DFT results

Calculations on CsMgSbBr6 (P312) (at 3 GPa) with r²SCAN yield a lowest Γ-point phonon frequency excluding acoustic modes (imaginary reported as negative) of -31.73 cm⁻¹, a mean high-frequency relative permittivity of 3.751, a static refractive index n(0) averaged over directions of 1.937 and a Δn (n_e − n_o) of -0.105. With r2SCAN+D4, we obtain for Mg5ZnSSe2Te3 (Pm) a hole effective mass (harmonic mean over directions) of 0.707 m0. With r²SCAN, we obtain for β-tungsten (+1% axial strain along [110] at fixed cross-section) a density of states within about 0.2 eV of the Fermi energy of 0.289 states/eV per atom, an E(ε) − E(0) of 2.493 meV atom⁻¹ and a uniaxial stress σ (positive in tension) of 4.845 GPa. With r²SCAN, we obtain for In3Ga5N8 (P3m1) an electron band mass of 0.11 m0. Calculations on Cd4HgS4Te (Imm2) with LDA (remark: doubtful: the gap is so narrow that the bands may be crossed or inverted) yield a calculated band gap of 0.05 eV. With HSE03, we obtain for BaNi (P63/mmc) a lowest Γ-point phonon frequency excluding acoustic modes (imaginary reported as negative) of 52.97 cm⁻¹. Calculations on BeHgMg2Te4 (R3m) with r²SCAN (remark: without LO-TO splitting) yield a top zone-centre optical mode of 452 cm⁻¹. With r²SCAN, we obtain for TaIrSi (F-43m) a heat of formation of -0.84 eV atom⁻¹. With HSE06, we obtain for Sr4GeS5 (I4) (at 4 GPa) a lattice parameter a of 9.182 Å, a c-axis lattice parameter of 5.857 Å, a density ρ of 3.924 g/cm^3, a mean nearest-neighbour distance of 2.767 Å, a shortest center-to-vertex distance in the S coordination polyhedron of 2.367 Å and a maximum distance from S to its first-shell neighbors of 2.982 Å. Calculations on B3 beryllium sulphide (+1.5% isotropic strain within the (001) plane) with PET-OMat-S (machine-learned potential) yield an average volume per atom of 14.8 Å3/atom. With r2SCAN+rVV10, we obtain for Rh2Pd3 (I4/mmm) (remark: doubtful: the cells may be in different spin or electronic states, so their differences needn't come from the stated change) a density of states within about 0.2 eV of the Fermi energy of 1.755 states/eV per atom. With rSCAN, we obtain for MgZn2O3 (P3m1) an electron band mass of 0.25 m0. Calculations on Nb2WB6 (R-3m) with GGA-PBEsol yield a K_0 of 313 GPa. With r²SCAN, we obtain for WMo2 (Cmmm) an average volume per atom of 15.7 Å3/atom. With r²SCAN, we obtain for VZr2TiN4 (Cmmm) (lattice fixed to that of HfZr2TiN4) (remark: doubtful) a density of states within about 0.2 eV of the Fermi energy of 0.298 states/eV per atom, a spin polarization near the Fermi level of -52.74 % and a max. atomic spin moment m_s of 2.040 μ_B. Calculations on LiInCu4 (F-43m) with r²SCAN yield an average volume per atom of 13.9 Å3/atom.